Na3MoO4I (space group P4/nmm) | r2SCAN+U | net moment 0.00 μB per atom
NiAs-type nickel bismuthide (space group P63/mmc) | r2SCAN meta-GGA | net moment 0.00 μB per atom